Calculated properties

Calculations on intermetallic Mg8Pt2In (space group C2/m) with r²SCAN yield a mean Bader charge (Mg) of 1.46 e, a mean Bader charge (Pt) of -4.34 e and a mean Bader charge (In) of -2.97 e.
Calculations on BNb3P (space group Cmcm) with r²SCAN yield a unscreened plasma energy of free electrons of 4.10 eV, a least unscreened plasma energy over polarisations of 3.87 eV, a lowest plasmon of 20.96 eV, a sunlight absorbed by an opaque piece of 43 %, a daylight through a 10 nm film of 21 % and a width of hyperbolic range of 0.00 eV.
With r²SCAN, we obtain for intermetallic Ca5Zn2Ga (space group I4/mcm) an elastic constant (C11) of 49.5 GPa, an elastic constant (C12) of 20.5 GPa, an elastic constant (C13) of 26.1 GPa, an elastic constant (C33) of 41.3 GPa, an elastic constant (C44) of 25.1 GPa and an elastic constant (C66) of 21.3 GPa.
Calculations on Fe2NiIr5 (space group I4/mmm) with r²SCAN yield a mean Bader basin volume (Fe) of 9.1 Å³, a mean Bader basin volume (Ni) of 10.4 Å³ and a mean Bader basin volume (Ir) of 15.7 Å³.
With r2SCAN+rVV10, we obtain for C6H22N4OS3Sn (space group P-1) an electrons per atom (filled shells, Sn 5p) of 2.0, a band centre from the valence band top (filled shells, Sn 5p) of -4.81 eV, an electrons per atom (filled shells, C 2p) of 2.9, a band centre from the valence band top (filled shells, C 2p) of -5.58 eV, an electrons per atom (filled shells, O 2p) of 5.0 and a band centre from the valence band top (filled shells, O 2p) of -3.80 eV.
Calculations on Pr3Ir4Ge13 (space group Pm-3n) with r²SCAN yield an electrons per atom (filled shells, Ge 4p) of 2.6 and a band centre from the Fermi level (filled shells, Ge 4p) of -3.56 eV.
With r²SCAN, we obtain for strontium rhodium ruthenium oxide (Sr8Rh3RuO16) (space group I-4) a magnetisation of 0.15 T and a spin polarisation at Fermi level of -56 %.
Calculations on lanthanum iron tungsten oxide (LaFeWO6) (space group Pc) with r2SCAN+U yield a shear modulus of 67.6 GPa, a Young's modulus of 179 GPa, a Poisson ratio of 0.33, a density of 6.76 g/cm³, a hydrostatic bulk modulus of 171 GPa and a universal anisotropy index of 0.14.
Calculations on intermetallic MgHfIrPt (space group I-4m2) with r²SCAN yield a shear modulus of 85.2 GPa, a Young's modulus of 222 GPa, a Poisson ratio of 0.30, a density of 15 g/cm³, a hydrostatic bulk modulus of 189 GPa and a universal anisotropy index of 0.44.
With r2SCAN+U, we obtain for FeO13Pb4Sb3 (space group R3m) a volume of 13.8 Å³/atom.
With r2SCAN+U, we obtain for lithium neptunium oxide (Li3NpO4) (space group I4/mmm) a formation energy of -2.70 eV/atom.
With r²SCAN, we obtain for Cu2GeSSe2 (space group Cmc21) an energy above hull of 34 meV/atom, a cohesive energy of 3.59 eV/atom and a density of 5.29 g/cm³.